Simulation summary

We ran DFT-HSE06 on Mg2SSe in P-4m2 and found that its isotropic shear modulus μ (Hill approximation) is 19.27 GPa, its E_Hill is 51.46 GPa, its formation energy referenced to the F-43m phases of MgSe and MgS is 7.747 meV/atom, its Poisson's ratio (Hill) is 0.335, its polycrystalline longitudinal elastic wave velocity v_l is 5.342 km s⁻¹ and its aggregate shear-wave velocity V_S is 2.662 km s⁻¹.
When Cl3K2Rb in Immm is calculated with DFT-PBEsol, the isotropic shear modulus μ (Hill approximation) is 9.34 GPa, the E_Hill is 23.84 GPa and the Poisson's ratio (Hill) is 0.277.
We ran PET-OMat-S (machine-learned potential) on Mg2STe in I-42d and found that its isotropic shear modulus μ (Hill approximation) is 15.95 GPa, its E_Hill is 42.77 GPa, its elastic stiffness c11 is 57.34 GPa, its elastic stiffness c12 is 38.62 GPa, its elastic stiffness c13 is 38.32 GPa and its elastic stiffness c33 is 58.05 GPa.
We ran PET-OMat-S (machine-learned potential) on CoFePd2 in I4/mmm and found that its isotropic shear modulus μ (Hill approximation) is 76.30 GPa, its E_Hill is 195.5 GPa, its elastic stiffness c11 is 206.7 GPa, its elastic stiffness c12 is 131.0 GPa, its elastic stiffness c13 is 111.6 GPa and its elastic stiffness c33 is 218.9 GPa.
We ran PET-MAD-S 1.6 (machine-learned potential) on MgY4In3 in I4/mmm and found that its isotropic shear modulus μ (Hill approximation) is 21.83 GPa, its E_Hill is 57.53 GPa, its elastic stiffness c11 is 99.54 GPa, its elastic stiffness c12 is 10.87 GPa, its elastic stiffness c13 is 47.62 GPa and its elastic stiffness c33 is 61.81 GPa.
When BaGa5 in P6/mmm is calculated with MACE-MPA-0 (machine-learned potential), the isotropic shear modulus μ (Hill approximation) is 5.81 GPa, the E_Hill is 16.63 GPa, the elastic stiffness c11 is 69.08 GPa, the elastic stiffness c12 is 46.69 GPa, the elastic stiffness c13 is 20.14 GPa and the elastic stiffness c33 is 58.71 GPa.
When In2S2Se2Zn in Cmm2 is calculated with vdW-DF-C09, the isotropic shear modulus μ (Hill approximation) is 21.03 GPa, the E_Hill is 54.53 GPa, the frequency of the highest optical mode at Γ in the computed cell is 308.0 cm-1, the Poisson's ratio (Hill) is 0.297, the polycrystalline longitudinal elastic wave velocity v_l is 3.840 km s⁻¹ and the aggregate shear-wave velocity V_S is 2.065 km s⁻¹.
We ran PET-OMat-S (machine-learned potential) on Sc3Ni3Li2ZnAl3 in Imm2 and found that its isotropic shear modulus μ (Hill approximation) is 43.85 GPa, its E_Hill is 113.7 GPa, its frequency of the highest optical mode at Γ in the computed cell is 427.8 cm-1, its formation energy referenced to the F-43m phases of ScNiZnAl and ScNiLiAl is -10.26 meV/atom, its Poisson's ratio (Hill) is 0.297 and its polycrystalline longitudinal elastic wave velocity v_l is 5.868 km s⁻¹.
We ran PET-OMat-S (machine-learned potential) on Ca2SiTe2Se2 in Cmmm and found that its isotropic shear modulus μ (Hill approximation) is 17.88 GPa, its E_Hill is 44.70 GPa, its frequency of the highest optical mode at Γ in the computed cell is 304.8 cm-1, its Poisson's ratio (Hill) is 0.250, its polycrystalline longitudinal elastic wave velocity v_l is 3.698 km s⁻¹ and its aggregate shear-wave velocity V_S is 2.135 km s⁻¹.
When HfPt8 in I4/mmm is calculated with PET-MAD-S 1.6 (machine-learned potential), the isotropic shear modulus μ (Hill approximation) is 83.85 GPa, the E_Hill is 222.9 GPa, the elastic stiffness c11 is 329.4 GPa, the elastic stiffness c12 is 150.9 GPa, the elastic stiffness c13 is 173.2 GPa and the elastic stiffness c33 is 302.0 GPa.
When 3R-tungsten diselenide is calculated with rev-vdW-DF2, the isotropic shear modulus μ (Hill approximation) is 35.70 GPa, the E_Hill is 86.56 GPa, the elastic stiffness c11 is 191.6 GPa, the elastic stiffness c12 is 38.83 GPa, the elastic stiffness c13 is 14.28 GPa and the elastic stiffness c33 is 44.93 GPa. In the lab, WSe2 (P63/mmc) shows a Young's modulus of 258.6 GPa (monolayer).
We ran DFT-r2SCAN on Cs3H2F in Immm and found that its isotropic shear modulus μ (Hill approximation) is 7.93 GPa, its E_Hill is 19.90 GPa, its Poisson's ratio (Hill) is 0.255, its polycrystalline longitudinal elastic wave velocity v_l is 2.504 km s⁻¹, its aggregate shear-wave velocity V_S is 1.435 km s⁻¹ and its Debye temperature from elastic constants is 152.5 K.
We ran EAM (force field) on MoNi3Pt3 in P6_3/m and found that its isotropic shear modulus μ (Hill approximation) is 26.16 GPa, its E_Hill is 74.93 GPa, its elastic stiffness c11 is 260.9 GPa, its elastic stiffness c12 is 209.1 GPa, its elastic stiffness c13 is 127.2 GPa and its elastic stiffness c33 is 234.4 GPa.
We ran rigid-ion Morse (force field) on O16Si4Ti3Zr in C2 (remark: doubtful: it relaxed to a cell whose proportions differ from the given one's by over 8%) and found that its isotropic shear modulus μ (Hill approximation) is 73.49 GPa, its E_Hill is 187.4 GPa, its frequency of the highest optical mode at Γ in the computed cell is 1024 cm-1, its Poisson's ratio (Hill) is 0.275, its polycrystalline longitudinal elastic wave velocity v_l is 7.671 km s⁻¹ and its aggregate shear-wave velocity V_S is 4.275 km s⁻¹.
We ran PET-OMat-S (machine-learned potential) on AlInS2 in P-1 and found that its isotropic shear modulus μ (Hill approximation) is 7.08 GPa, its E_Hill is 18.35 GPa, its Poisson's ratio (Hill) is 0.295, its polycrystalline longitudinal elastic wave velocity v_l is 2.735 km s⁻¹, its aggregate shear-wave velocity V_S is 1.475 km s⁻¹ and its Debye temperature from elastic constants is 164.9 K.
We ran MACE-MPA-0 (machine-learned potential) on Ir5Nb3Ta in Imm2 and found that its isotropic shear modulus μ (Hill approximation) is 108.1 GPa, its E_Hill is 286.3 GPa, its frequency of the highest optical mode at Γ in the computed cell is 203.8 cm-1, its formation energy referenced to the I4/mmm phases of Ta4Ir5 and Nb4Ir5 is -6.904 meV/atom, its Poisson's ratio (Hill) is 0.324 and its polycrystalline longitudinal elastic wave velocity v_l is 5.027 km s⁻¹.
We ran PET-MAD-S 1.6 (machine-learned potential) on K4IBrCl2F4 in Amm2 and found that its isotropic shear modulus μ (Hill approximation) is 7.62 GPa, its E_Hill is 20.55 GPa, its frequency of the highest optical mode at Γ in the computed cell is 355.7 cm-1, its formation energy referenced to the I4mm phases of K2BrClF2 and K2IClF2 is -2.224 meV/atom, its Poisson's ratio (Hill) is 0.348 and its polycrystalline longitudinal elastic wave velocity v_l is 3.336 km s⁻¹.
When lithiotantite (LiO8Ta3) is calculated with SevenNet-0+D3(BJ) (machine-learned potential), the isotropic shear modulus μ (Hill approximation) is 58.26 GPa, the E_Hill is 147.5 GPa, the frequency of the highest optical mode at Γ in the computed cell is 887.1 cm-1, the Poisson's ratio (Hill) is 0.266, the polycrystalline longitudinal elastic wave velocity v_l is 4.738 km s⁻¹ and the aggregate shear-wave velocity V_S is 2.677 km s⁻¹.
When CoF6MgNa2 in R3 is calculated with CAM-B3LYP, the isotropic shear modulus μ (Hill approximation) is 36.98 GPa, the E_Hill is 96.28 GPa, the elastic stiffness c11 is 138.5 GPa, the elastic stiffness c12 is 64.36 GPa, the elastic stiffness c13 is 56.84 GPa and the elastic stiffness c33 is 104.5 GPa.
When Cl12InK2ScZn2 in C2 is calculated with PET-MAD-S 1.6 (machine-learned potential), the isotropic shear modulus μ (Hill approximation) is 9.42 GPa, the E_Hill is 24.41 GPa, the frequency of the highest optical mode at Γ in the computed cell is 310.5 cm-1, the formation energy referenced to the P312 phases of KZnInCl6 and KZnScCl6 is 0.440 meV/atom, the Poisson's ratio (Hill) is 0.295 and the polycrystalline longitudinal elastic wave velocity v_l is 3.510 km s⁻¹.
When BaGaSb3Sn in P2_1/m is calculated with PET-OMAD-S (machine-learned potential) (remark: doubtful: it relaxed to a cell whose proportions differ from the given one's by over 8%), the isotropic shear modulus μ (Hill approximation) is 9.91 GPa, the E_Hill is 26.47 GPa, the Poisson's ratio (Hill) is 0.335, the polycrystalline longitudinal elastic wave velocity v_l is 2.548 km s⁻¹, the aggregate shear-wave velocity V_S is 1.268 km s⁻¹ and the Debye temperature from elastic constants is 134.8 K.
When Ni5Pd in P-3m1 is calculated with EAM (force field), the isotropic shear modulus μ (Hill approximation) is 67.69 GPa, the E_Hill is 178.7 GPa, the elastic stiffness c11 is 281.7 GPa, the elastic stiffness c12 is 121.3 GPa, the elastic stiffness c13 is 98.93 GPa and the elastic stiffness c33 is 288.4 GPa.
When GeMg4N8Sn3 in P1 is calculated with PET-OMAD-S (machine-learned potential), the isotropic shear modulus μ (Hill approximation) is 66.06 GPa, the E_Hill is 169.9 GPa, the frequency of the highest optical mode at Γ in the computed cell is 684.1 cm-1, the formation energy referenced to the Pna21 phases of MgGeN2 and MgSnN2 is 8.081 meV/atom, the Poisson's ratio (Hill) is 0.286 and the polycrystalline longitudinal elastic wave velocity v_l is 6.674 km s⁻¹.
We ran DFT-PBEsol on AgAuS2 in P2_1/c and found that its isotropic shear modulus μ (Hill approximation) is 14.21 GPa, its E_Hill is 38.37 GPa and its Poisson's ratio (Hill) is 0.350.
We ran DFT-r2SCAN on half-Heusler AsHfIr in F-43m and found that its isotropic shear modulus μ (Hill approximation) is 65.56 GPa, its E_Hill is 175.2 GPa, its elastic stiffness c11 is 248.2 GPa, its elastic stiffness c12 is 142.7 GPa, its elastic stiffness c44 is 75.81 GPa and its Poisson's ratio (Hill) is 0.336.
When Ca3CuN2O in P4/mmm is calculated with MACE-MPA-0 (machine-learned potential), the isotropic shear modulus μ (Hill approximation) is 37.93 GPa, the E_Hill is 98.70 GPa, the elastic stiffness c11 is 145.6 GPa, the elastic stiffness c12 is 56.60 GPa, the elastic stiffness c13 is 31.59 GPa and the elastic stiffness c33 is 217.0 GPa.
We ran MACE-MPA-0 (machine-learned potential) on Be3HgS2Te2 in Cmm2 and found that its isotropic shear modulus μ (Hill approximation) is 29.09 GPa, its E_Hill is 74.85 GPa, its frequency of the highest optical mode at Γ in the computed cell is 497.0 cm-1, its formation energy referenced to the P-43m phases of Be3HgTe4 and Be3HgS4 is 74.36 meV/atom, its Poisson's ratio (Hill) is 0.287 and its polycrystalline longitudinal elastic wave velocity v_l is 4.281 km s⁻¹.
We ran PET-OMAD-S (machine-learned potential) on Ag3Ga3Mg in R-3m and found that its isotropic shear modulus μ (Hill approximation) is 14.10 GPa, its E_Hill is 39.71 GPa, its elastic stiffness c11 is 97.54 GPa, its elastic stiffness c12 is 68.19 GPa, its elastic stiffness c13 is 49.54 GPa and its elastic stiffness c33 is 118.0 GPa.
When Hg5Se2Te3 in I-4m2 is calculated with DFT-PBEsol, the isotropic shear modulus μ (Hill approximation) is 13.39 GPa, the E_Hill is 36.58 GPa, the elastic stiffness c11 is 69.76 GPa, the elastic stiffness c12 is 27.57 GPa, the elastic stiffness c13 is 40.31 GPa and the elastic stiffness c33 is 54.23 GPa.
We ran EAM (force field) on CuNi2Pd2 in Cmcm and found that its isotropic shear modulus μ (Hill approximation) is 42.32 GPa, its E_Hill is 115.4 GPa, its frequency of the highest optical mode at Γ in the computed cell is 252.4 cm-1, its formation energy referenced to the I4/mmm phases of Pd4Cu and Ni4Cu is 44.49 meV/atom, its Poisson's ratio (Hill) is 0.364 and its polycrystalline longitudinal elastic wave velocity v_l is 4.417 km s⁻¹.
When CrCdO6I in P312 is calculated with PET-OMat-S (machine-learned potential) (remark: not the ground state), the isotropic shear modulus μ (Hill approximation) is 46.86 GPa, the E_Hill is 122.6 GPa, the elastic stiffness c11 is 234.5 GPa, the elastic stiffness c12 is 101.6 GPa, the elastic stiffness c13 is 58.89 GPa and the elastic stiffness c33 is 122.2 GPa.
We ran MACE-MPA-0 (machine-learned potential) on TaMoRu2Ni2Si6 in Cm and found that its isotropic shear modulus μ (Hill approximation) is 39.00 GPa, its E_Hill is 108.5 GPa, its frequency of the highest optical mode at Γ in the computed cell is 313.8 cm-1, its formation energy referenced to the R3m phases of TaRuNiSi3 and MoRuNiSi3 is -1.327 meV/atom, its Poisson's ratio (Hill) is 0.391 and its polycrystalline longitudinal elastic wave velocity v_l is 5.607 km s⁻¹.